At the MS0 level, the Ti_{Zr} defect in orthorhombic zirconium palladium germanide ZrPd3Ge2 (space group Pmc2_1, no. 26) (1 in 4) (remark: doubtful: it includes the strain energy of another functional's geometry) shows a ΔE_sub of 0.6 eV. According to DFT-PBEsol, Zn substituting for Cr in C11b Cr2Al (space group I4/mmm) (1 in 18) has a ΔE_sub of 0.7 eV. According to DFT-PBEsol, the Cd_{Cu} defect in hexagonal CuCNS (space group P6_3mc, no. 186) (1 in 8) has a ΔE_sub of 1.8 eV. At the DFT-PBEsol level, the Sn_{In} defect in tetragonal Mg9AgIn2 intermetallic (space group P4/mmm, no. 123) (1 in 8) shows a ΔE_sub of -0.3 eV. At the WC level, the Sn_{Al} defect in monoclinic ordered Ga0.75Al0.25P0.25As0.75 (space group Pc, no. 7) (1 in 4) (remark: doubtful: it includes the strain energy of another functional's geometry) shows a ΔE_sub of 1.1 eV. At the DFT-PBEsol level, the Cd_{Al} defect (site 2 of 7) in rhombohedral Al7P3As4 (space group R3m, no. 160) (1 in 21) (remark: doubtful) shows a ΔE_sub of 1.7 eV. At the DFT-HSE06 level, the Mo_{Ta} defect (site 2 of 7) in orthorhombic ordered Ta0.9375Nb0.0625 (space group Cmmm, no. 65) (1 in 45) shows a ΔE_sub of -0.4 eV. According to DFT-HSE06, the Cl_{S} defect (next to 3 In and 1 Rh) in orthorhombic rhodium indium sulfide RhIn2S4 (space group Imma, no. 74) (1 in 16) has a ΔE_sub of -0.1 eV. At the vdW-DF level, the Se_{B} defect in tetragonal scandium titanium rhodium boride Sc2TiRh5B2 (space group P4/mbm, no. 127) (1 in 8) (remark: doubtful: it includes the strain energy of another functional's geometry) shows a ΔE_sub of 2.3 eV. According to DFT-r2SCAN, the Ta_{Nb} defect (4-fold site) in tetragonal strontium niobium oxide SrNb5O8 (space group P4/m, no. 83) (1 in 10) has a ΔE_sub of -0.1 eV. According to DFT-HSE06, the Sn_{Si} defect (site 3 of 6) in trigonal ordered Ge0.25Si0.75 (space group P3m1, no. 156) (1 in 24) (remark: doubtful: it includes the strain energy of another functional's geometry) has a ΔE_sub of 0.6 eV. At the N12 level, the Cl_{Se} defect in tetragonal yttrium cadmium selenide Y2CdSe4 (space group I4_1/amd, no. 141) (1 in 16) (remark: doubtful: it includes the strain energy of another functional's geometry) shows a ΔE_sub of -0.3 eV. According to r²SCAN+SOC, the Ta_{Ti} defect (site 2 of 2) in orthorhombic titanium vanadium carbide Ti3VC3 (space group Cmcm, no. 63) (1 in 12) (remark: doubtful: it includes the strain energy of another functional's geometry) has a ΔE_sub of 0.1 eV. At the PET-OMat-S (machine-learned potential) level, the Co_{Ni} defect (site 1 of 3) in tetragonal calcium nickel phosphide Ca2Ni3P4 (space group P-4m2, no. 115) (1 in 12) shows a ΔE_sub of 0.1 eV. At the DFT-r2SCAN level, the Ge_{Sb} defect in tetragonal barium gold gallium antimonide Ba2Au4Ga3Sb (space group P-4m2, no. 115) (1 in 4) shows a ΔE_sub of 0.2 eV. According to DFT-r2SCAN, C substituting for P (site 1 of 2) in Y5P4Sb (space group R-3m) (1 in 12) has a ΔE_sub of 3.6 eV. According to DFT-PBEsol, the As_{W} defect in C40 tungsten disilicide (1 in 9) has a ΔE_sub of 4.2 eV. According to SOGGA11, the N_{O} defect (site 2 of 2) in tetragonal titanium tin oxide TiSn2O6 (space group P4_2/mnm, no. 136) (1 in 24) (remark: doubtful: it includes the strain energy of another functional's geometry) has a ΔE_sub of 4.6 eV. According to r²SCAN+SOC, the Ga_{Al} defect in cubic Cu7Al intermetallic (space group Fm-3m, no. 225) (1 in 4) has a ΔE_sub of 0.3 eV. According to MACE-MPA-0 (machine-learned potential), the Zn_{Al} defect in trigonal Ag4Cu3Al intermetallic (space group P3m1, no. 156) (1 in 4) has a ΔE_sub of 0.0 eV. At the PET-OMat-S (machine-learned potential) level, Re substituting for Mn in Ti2MnIr2CoAl2 (space group P-4m2) (1 in 4) shows a ΔE_sub of 0.3 eV. At the PET-OMat-S (machine-learned potential) level, Pd substituting for Co in CoNi2Cu2 (space group P-3m1) (1 in 7) shows a ΔE_sub of 0.2 eV. At the DFT-PBEsol level, the Cu_{Pt} defect (site 2 of 4) in tetragonal Zr2NbPt9 intermetallic (space group P4/mmm, no. 123) (1 in 18) shows a ΔE_sub of 1.5 eV. According to PET-OMat-S (machine-learned potential), the S_{Se} defect in a sheet of CoSe (cobalt(II) selenide) (1 in 18) has a ΔE_sub of -0.4 eV.